Computed values

F on N's site with added H near the interface of Si3N4 on the polar faces of GaN, 6.1 Å into the GaN from interface 1, the Ga face, (0001), of GaN against Si3N4
functional: HSE06
remark: one site in one model; not checked against measurements
E_bind(H) referenced to H interstitial 4.9 Å deep in GaN, E_F at valence-band maximum of GaN, positive for binding: -0.63 eV
binding energy of H (positive for bound) referenced to the H interstitial 4.9 Å deep in GaN, E_F at midgap of GaN: -0.63 eV
binding energy (bound if positive) versus interstitial H at a depth of 4.9 Å in GaN, Fermi energy at the CBM of GaN: 1.22 eV